the gas-phase reaction Al(CH3CH(CH3)O)(CH3)2 + SiCl(OSiH3)3 → Al(CH3CH(CH3)O)(CH3)Cl + Si(CH3)(OSiH3)3, second reactant: a molecular model of a chloride; surface modeled: silica by r2SCAN-D4//ωB97X-D3(BJ) (remark: not checked against measurements; another of the model's groups binds in the highest saddle, which may lie too low) => H(TS) − H(separated reactants) at 298 K on the singlet (S = 0) surface 45.0 kJ mol⁻¹
reaction SiCl* + H* → HCl* + Si* on Ni/Si-terminated NiSi(010) (axes b < a < c) by harmonic transition-state theory on optB88-vdW//rev-vdW-DF2 (remark: the same calculation in rev-vdW-DF2 missed its lab check on barriers; only an estimate, as no saddle converged) => log10 of the forward rate constant in s⁻¹ at 200 °C, per site at unit coverages -2.9, log10 of the forward rate constant in s⁻¹ at 300 °C, per site at unit coverages 0.1, log10 of the forward rate constant in s⁻¹ at 400 °C, per site at unit coverages 2.1, log10 kb (s⁻¹ per site, unit coverages) at 300 °C 12.9
HfO2/SiO2 on strained Si0.75Ge0.25(001) with the in-plane lattice constant of Si, O atom (bonded to 2 Si at 1.66 Å with an angle of 157°; 1.4 Å from the defect's centre; 0.3 Å into the Si0.75Ge0.25 from the Si0.75Ge0.25/SiO2 interface at the channel's upper face) at a Si vacancy (charge -2; 1.7 Å into the Si0.75Ge0.25 from the Si0.75Ge0.25/SiO2 interface at the channel's upper face) in a stack by HSE06 (remark: one small model of the interface; the alloy is an ordered stand-in; atoms move off their sites) => IAO-derived net atomic charge q(O) in the ground state -0.89 e
cubic boron arsenide (F-43m), nickel substituting for boron, total spin moment of 3 μB in the 0 charge state and 2 μB in the -1 charge state by HSE06 (remark: from an extrapolated curve; such barriers missed their lab check, and real ones can be far lower) => classical electron-capture energy barrier from the crossing of the configuration-coordinate curves, initial charge 0 1.95 eV
indium gallium zinc oxide (R3m), sodium substituting for gallium, ordered cell, defect charge -2 by PBEsol (partly with r2SCAN force constants) + T-matrix (remark: not checked against measurements; the defect's scattering is probably a little low; a charged defect's resonance can depend on the cell's size; the real, disordered material conducts heat much less well) => lowest phonon resonance frequency (sharp or broad resonance) in the scattering phase shifts 2.1 THz
reaction Cu(iPr-amd)* → Cu* + iPr-amd* on Al-terminated θ-CuAl2(001) precovered with 2.7 CH3CH(CH2)CH3 per nm², 1.83 nm² cell, iPr-amd: N,N'-diisopropylacetamidinate by harmonic transition-state theory on optB88-vdW//rev-vdW-DF2 (remark: the same calculation in rev-vdW-DF2 missed its lab check on clean surfaces' barriers; the surface itself rearranges; counts from the reactant's rearranged layer; the search may have missed a lower arrangement of the layer; may be too fast, as any rise to the separated fragments isn't counted) => common logarithm of the reaction probability per surface collision from the gas phase at 300 °C, layer blocking not included 0.0
Zr at the Rh(111)‖3C-SiC(111) coincidence interface, SiC being Si-terminated, solute coverage 1 atom per 0.75 nm², 4:3 coincidence cell, 30° rotation, SiC strained 0.7% and 0.7% by r²SCAN (remark: this method missed its lab check; an idealized interface, with no sites tried inside the SiC; the conductor would break within itself first; includes a transfer of charge that parted faces wouldn't have) => Rice-Wang change in work of separation per solute atom, solute on the SiC fracture surface (negative if embrittling) 2.51 eV, ΔW_sep (solute on the SiC fracture surface) 0.54 J/m^2
hydroxylated wurtzite ZnO(0001), with 5.6 bridging OH per nm², surface O atom (bonded to H and 2 Zn; donating an H bond to O; 0.2 Å above the adsorbate-free surface's top heavy atom) beside intact adsorbed H2S, coverage 0.92 per nm² by r2SCAN on r2SCAN+rVV10 geometries (remark: the slab has an unscreened polarization field; at best metastable, as a reacted form is lower; a bond of the surface opens) => net Bader charge of the oxygen atom in the ground state -1.32 e, Bader charge of O with the core hole (hole charge included) -0.83 e
the reaction TiCpCl3(g) + 11/6 (CH3)2NNH2(g) → TiN(s) + CpH(g) + 11/6 CH3NCH2(g) + 1/6 N2(g) + 3 HCl(g) + 1/2 NH3(g) by r2SCAN+rVV10//rev-vdW-DF2 (remark: this method missed its lab check, putting depositions too far uphill) => reaction energy from total electronic energies 1.97 eV, reaction Gibbs energy at 200 °C with all gaseous species at partial pressures of 1 bar -1.09 eV, reaction Gibbs energy at 300 °C with all gaseous species at partial pressures of 1 bar -1.61 eV, reaction Gibbs energy at 400 °C with all gaseous species at partial pressures of 1 bar -2.14 eV
amorphous mixed oxide of indium, gallium and zinc in the atomic proportions 1:4:1, O atom (bonded to 1 In, 1 Ga and 1 Zn at 1.79 to 2.09 Å), defect-free, melt-quenched sample 5 by r2SCAN with semicore states (remark: such values missed their lab check; a learned potential made the glass) => ¹⁷O C_Q 3.76 MHz
phosphosilicate glass with one P to eight Si (modelled as Si32P4O74), reaction Si-O + CH3OH → Si-OCH3 + H-O of one molecule with one Si-O bond, at one 1.63 Å bond picked for a low transition state and for a low product, with the attacked Si bonded to 4 O, and the leaving O to 2 Si at an angle of 126° to the bond by r2SCAN on r2SCAN+rVV10 geometries (remark: barely checked against measurements; the glass is a bond-switching model; probably about 0.2 eV too low, to judge by coupled cluster on molecules) => ETS (vs. free gas + empty glass) 0.58 eV, Ea (from the molecule's lowest state next to the bond) 0.71 eV
hydroxylated monoclinic ZrO2(-111), with 4.5 bridging OH per nm², surface Zr atom (bonded to 6 O, and to O of the adsorbate; 1.8 Å below the adsorbate-free surface's top heavy atom) beside the adsorbed product of the step O-Zr(C5H5)(NMe2)2* + O3 → O-Zr(C5H5)(NMe2)(NMeCH2-OOOH)* (earlier: ZrCp(NMe2)3 binds at O-H and loses NMe2 as HNMe2), coverage 0.75 per nm² by r2SCAN on r2SCAN+rVV10 geometries (remark: the product may have lower forms) => net Bader charge of the zirconium atom in the ground state 2.65 e, Bader charge of Zr with the core hole (hole charge included) 2.68 e
Ga2O3 with an amorphous structure, O atom (bonded to 3 Ga; 2.73 Å from the defect) at an O vacancy holding one H (charge -1; as H on metal; the missing O was bonded to 3 Ga; nearest metals Ga at 1.9 Å, Ga at 1.9 Å, Ga at 2.0 Å, Ga at 2.6 Å and Ga at 3.2 Å) by HSE06 on r2SCAN geometries (remark: such values missed their lab check; a learned potential made the glass; metals trap two of the electrons) => ¹⁷O C_Q 5.28 MHz
V_O with 2 added F near the m-HfO2(001)/a-SiO2 interface, 5.9 Å from interface 1 in m-HfO2 by TASK (remark: one site in one model; its depth differs with its charge; the same calculation in HSE06 missed its lab check) => +1/0 transition energy with respect to the valence-band top of monoclinic HfO2 0.60 eV, 0/-1 transition energy with respect to the valence-band top of monoclinic HfO2 5.34 eV, -1/-2 transition energy with respect to the valence-band top of monoclinic HfO2 5.46 eV
rhombohedral Sb2Te3 (R-3m), Ba on Sb's site by r2SCAN+rVV10 => QTAIM charge of the Ba atom with the defect in the -1 charge state 1.33 e
Co_Mo+V_Se defect complex in free-standing 2H-MoSe2 single layer by r2SCAN+rVV10 + spin-orbit coupling (remark: such values missed their lab check) => (0/+) charge transition level above the VBM 0.13 eV, donor ionization energy (0/+) 1.34 eV, charge-state transition energy E(+1/0) on the absolute vacuum scale -5.35 eV, acceptor ionization energy (−/0) 0.96 eV, (−/0) charge transition level below the CBM 0.50 eV, charge-state transition energy E(0/-1) on the absolute vacuum scale -4.52 eV
the gas-phase dissociative ionization e⁻ + Zr(NMe2)(OH) → Zr(OH) + NMe2⁺ (rearranged) + 2 e⁻ by B2GP-PLYP-D3(BJ)//ωB97X-D3(BJ) (remark: not checked against measurements; a ground state's spin is unsure; spin-contaminated) => minimum energy thermochemically required for the reaction at 0 K 9.55 eV
gaseous Hf(allyl)(NMe2)3⁺, doublet, cation of: (allyl)tris(dimethylamido)hafnium by ωB97X-D3(BJ) => shortest Hf–C bond length (central atom to ligand) 2.406 Å, max. central atom-ligand distance d(Hf-C) 2.476 Å, shortest Hf–N bond length (central atom to ligand) 2.003 Å, max. central atom-ligand distance d(Hf-N) 2.229 Å, narrowest N–Hf–N angle 98 deg, maximum bond angle θ(N-Hf-N) 117 deg
the aqueous cleavage of the Si-O bond of Si(OH)-O at a corner of the cube Si8O12, whose other corners bear H (a cluster model of SiO2) by F⁻, 3 further explicit waters, etchant at 1 mol/L, associative path by r2SCAN-D4/SMD//B3LYP-D4 (remark: this method missed its lab check) => ΔG of the reactant complex vs. separated reactants (25 °C) 12.4 kJ mol⁻¹, free energy of the Si–F bond-forming transition state TS1 relative to the isolated reactants at 25 °C 41.6 kJ mol⁻¹, ΔG(INT) vs. separated reactants (adduct, 25 °C) 22.4 kJ mol⁻¹
non-polar orthorhombic (Pbcn) Hf0.5Zr0.5O2 with Ti on 12.5% of the cation sites, clamped to the polar phase's (001) plane at -2% biaxial strain, in its own lowest orientation, one quasi-random Hf14Zr14Ti4O64 cell by PBEsol (remark: not checked against measurements) => shortest edge length of the pseudo-cubic unit cell 4.892 Å, intermediate pseudo-cubic cell parameter 5.121 Å, max(apc, bpc, cpc) 5.669 Å
hydrogenated amorphous SiCN with 21 atomic percent hydrogen (simulated as Si46N32C26H28), reaction Si-H + HBr → Si-Br + H2 of one molecule with one Si-H bond, one representative site, reacting bond 1.5 Å, attacked Si coordinated by H (1.50 Å) and 3 C (1.82, 1.84, 1.88 Å), leaving H by 1 Si by r2SCAN+rVV10 (remark: this method missed its lab check on reaction energies; the glass is a bond-switching model; this glass's gap and easiest reactions may be those of defects) => change in Gibbs free energy for reaction plus byproduct release to the gas at 1 bar per gaseous species and 25 °C -0.41 eV, change in Gibbs free energy for reaction plus byproduct release to the gas at 1 bar per gaseous species and 400 °C -0.31 eV, change in Gibbs free energy for reaction plus byproduct release to the gas at 1 bar per gaseous species and 900 °C -0.20 eV
HCHO(ads) → HCO(ads) + H(ads) on Mo(110) at a CH2CHCH2 precoverage of 2.7 nm⁻², in-plane cell area 1.12 nm² by harmonic transition-state theory on rev-vdW-DF2 (remark: this method missed its lab check on clean surfaces' barriers; any barrier to entering the layer is left out) => common logarithm of the reaction probability per surface collision from the gas phase at 300 °C, layer blocking not included 0.0
germanium (100) surface (2×1) whose dimers each carry one hydrogen atom and one OH group, with all the groups on the same side of the row, O atom (in CHO; bonded to C, and to Ge of the surface) of reacted CO (turned into CHO2 (with OH from the slab, on Ge)), coverage 0.78 × 10¹⁴ cm⁻² by PBEsol ΔSCF on r2SCAN+rVV10 geometries (remark: not checked against measurements; other products may be lower) => EB(O 1s) − EB(O 1s, O bonded to C in CO gas) -5.61 eV
Ti-doped polar orthorhombic Hf0.75Zr0.25O2 (Pca2₁) with Ti on 6.25% of cation sites, zero pressure, single Hf23Zr7Ti2O64 SQS realization, uniform (no nucleation or domain walls) switching through the tetragonal phase by PBEsol (remark: not checked against measurements) => polarization switching barrier 64.4 meV per formula unit, end-point energy difference of the switching path (final minus initial) at fixed dopant arrangement 1.4 meV per formula unit, Ps along c (ΔP/2) 54.6 μC cm⁻²